Computed values

N_O in rhombohedral LaAlO3 (charge state +3, C1 symmetry) was studied in RPBE at r2SCAN's lattice, where its average distance between the defect N atom and 2 neighboring O atoms equals 1.495 Å. The (Si_Hf + N_O) complex in polar orthorhombic HfO2 (Pca21, orthorhombic) (charge state +3, 3-fold coordinated O site, C1 symmetry) was studied in PBEsol at r2SCAN's lattice, where its average distance between the defect N atom and 2 neighboring O atoms equals 1.456 Å and its average distance between the defect Si atom and 2 neighboring O atoms equals 1.719 Å. Within RPBE at r2SCAN's lattice, the (Zn_Sn + N_O) complex in rutile SnO2 (charge state +3, C1 symmetry) is found to have an average distance between the defect N atom and 2 neighboring O atoms of 1.278 Å. N_O in cubic Sc2O3 (charge state +4, C1 symmetry) was studied in RPBE at r2SCAN's lattice, where its average distance between the defect N atom and 2 neighboring O atoms equals 1.373 Å.